Calculated properties

When γ-TiCu (space group P4/nmm) is calculated with DFT-LDA, the D(E_F) is 0.607 states/eV per atom and the avg. Fermi velocity v_F is 3.811 10⁵ m/s.